HSE06-D3(BJ)//r2SCAN+rVV10 predicts that the reaction O-H* + O-PCl2* → (O)2PCl* + HCl (later ligand exchange; following O-H* + PCl3 → O-PCl2* + HCl; the grafted P is bonded to one O of the surface) on amorphous SiO₂ with a surface OH concentration of 4.1 per nm² (1.45 nm² supercell) (remark: r2SCAN+rVV10 missed its lab check on barriers; one patch of a glass that a learned potential made) has an E_act of 1.35 eV and a reverse barrier from the adsorbed products of 1.34 eV.

HSE06-D3(BJ)//r2SCAN+rVV10 gives the reaction CH3* + H* → CH4(g) (recombinative desorption) at neighbouring atoms of two dimers in one row (Ge-CH3 and Ge-H) on clean Ge(001)-(2×1) apart from the reaction site (2.56 nm² supercell) (remark: r2SCAN+rVV10 missed its lab check on barriers) an E_act of 2.76 eV and a reverse barrier from the adsorbed products of 2.15 eV.